Within rev-vdW-DF2, SiCl2OC(CH3)(CHC(CH3)(O))(ads) → acac(ads) + SiCl2(ads) on CoSi(100) (Co/Si-terminated) (acac: acetylacetonate) (remark: not checked against measurements) is found to have a reaction energy with each species adsorbed separately of 0.63 eV.
Within r²SCAN+rVV10, the reaction Hf(NMe2)4 → Hf(NMe2)3* + NMe2* (Hf(NMe2)4 = tetrakis(dimethylamido)hafnium) on hydroxylated m-ZrO2(-111) with 4.5 × 10¹⁴ bridging OH/cm² (in-plane cell area 1.33 nm²) (remark: not checked against measurements) is found to have an E(adsorbed products) − E(separated reactants) of -2.51 eV.
The reaction MoO2Cl2 → MoO2Cl* + Cl* at a full inhibitor layer of trimethoxy(phenyl)silane (bound by SiPh(OMe)3 → SiC9H13O3* + ½ H2; 1.3 per nm²), less one molecule per cell, on clean (110) surface of molybdenum (in-plane cell area 1.54 nm²) was studied in optB88-vdW//r²SCAN+rVV10 (remark: not checked against measurements), where its E(adsorbed products) − E(separated reactants) equals -5.05 eV.
Within rev-vdW-DF2, the elementary step CCHCH2CO* + O* → CCHCHCO* + OH* on Ru(0001) (remark: not checked against measurements) is found to have a reaction energy with each species adsorbed separately of 0.28 eV.
H loss from cyclo[CCHCH2CHCHCHCHCH]* to the surface, giving cyclo[CCCH2CHCHCHCHCH]* + H*, on Cu(111) was studied in rev-vdW-DF2 (remark: not checked against measurements), where its reaction energy with each species adsorbed separately equals 0.27 eV.
Within rev-vdW-DF2, Br atom transfer from adsorbed Al(C2H5)Br to the Al-terminated Al3Ta(110) surface, leaving Al(C2H5)* (remark: this method puts whole depositions too far uphill) is found to have a reaction energy with each species adsorbed separately of 0.40 eV.
Within optB88-vdW//r²SCAN+rVV10, the reaction O-H* + Hf(NMe2)4 → O-Hf(NMe2)3* + HNMe2 (Hf(NMe2)4 = tetrakis(dimethylamido)hafnium) at a full inhibitor layer of butylphosphonic acid (bound by BuPO3H2 + OH* → PC4H10O3* + H2O; 3.4 per nm²), less one molecule per cell, on amorphous SiO2 with 4.1 OH per nm² (1.45 nm² cell) (remark: not checked against measurements; one patch of a glass that a learned potential made; the slab has a lower form) is found to have an E(adsorbed products) − E(separated reactants) of -1.44 eV.
Within optB88-vdW//rev-vdW-DF2, AlH2Cl(ads) → AlH2(ads) + Cl(ads) on NiAl(110) with mixed Al/Ni termination (remark: this method puts whole depositions too far uphill) is found to have a reaction energy with each species adsorbed separately of 0.52 eV.
Within PBE0-D3(BJ) on r²SCAN+rVV10 geometries, the reaction Se-Se + HF → Se-F + H-Se of one molecule with one Se-Se bond in amorphous-phase GeSe2 (at one 2.31 Å bond picked as typical, with the attacked Se bonded to 1 Se and 1 Ge, and the leaving Se to 1 Se and 1 Ge at an angle of 100° to the bond) (remark: the same calculation in r2SCAN+rVV10 missed its lab check on reaction energies; a learned potential made the glass; the attacked bond doesn't fully break) is found to have an overall reaction energy from the free gas molecule and guest-free glass to the product (negative if downhill) of 1.99 eV.
Within r²SCAN+rVV10, the reaction [C4H10N]H* + Ru(EtCp)2 → [C4H10N]Ru(EtCp)* + EtCpH (Ru(EtCp)2 = bis(ethylcyclopentadienyl)ruthenium) at a full inhibitor layer of butylamine (bound by BuNH2 → C4H11N*; 1.7 per nm²) on a-Si3N4 with 4.3 NH2/nm² and 4.3 NH/nm² (in-plane cell area 1.16 nm²) (remark: not checked against measurements; a spectator ligand has slipped on or left its metal; its edge-sharing tetrahedra may be unusually reactive; one patch of a glass that a learned potential made; other bonds change too; the slab has a lower form) is found to have an E(adsorbed products) − E(separated reactants) of 2.01 eV.
Within RPBE//rev-vdW-DF2, O atom transfer from adsorbed WOF3 to the Si-terminated (112) surface of tetragonal WSi2, leaving WF3* (remark: this method puts whole depositions too far uphill; the surface itself rearranges) is found to have a reaction energy with each species adsorbed separately of 0.77 eV.
Within RPBE//rev-vdW-DF2, the decomposition of adsorbed CHNH to adsorbed CNH and adsorbed H on the nitrogen-terminated (10-11) face of ε-TaN (remark: not checked against measurements) is found to have a reaction energy with each species adsorbed separately of 0.33 eV.
the elementary step CHCN* → CH* + CN* on TiN(100) with mixed N/Ti termination was studied in rev-vdW-DF2 (remark: not checked against measurements), where its reaction energy with each species adsorbed separately equals 1.14 eV.
the reaction MoH(Cp)* → MoH* + (Cp)* on Si-terminated Mo3Si(110) was studied in rev-vdW-DF2 (remark: this method puts whole depositions too far uphill), where its reaction energy with each species adsorbed separately equals 1.95 eV.
The reaction [C2H3O2]* + MoCl5 → Cl* + [C2H3O2]MoCl4* at a full inhibitor layer of acetic acid (bound by AcOH + OH* → C2H3O2* + H2O; 3.9 per nm²), less one molecule per cell, on amorphous Ta2O5 surface bearing 4.7 OH groups per nm² (in-plane cell area 1.27 nm²) was studied in rev-vdW-DF2//r²SCAN+rVV10 (remark: not checked against measurements; in the adsorbed product the ligand only bridges to the surface; one patch of a glass that a learned potential made; other bonds change too; the slab has a lower form), where its E(adsorbed products) − E(separated reactants) equals -1.28 eV.
Within RPBE//r²SCAN+rVV10, the etch step XeF2(g) → F (on 1 Ir) + XeF (on 1 Ir) (XeF2 breaking its Xe-F bond) on bare iridium (111) facet (1.02 nm² slab cell) (remark: not checked against measurements) is found to have a reaction energy relative to the separated reactants of -0.88 eV.